Simulation summary

ZnMnSnO4 (P4_122) by r2SCAN+U -> effective hole mass parallel to the ab plane 8.0 m_0, hole effective mass along the c axis 4.9 m_0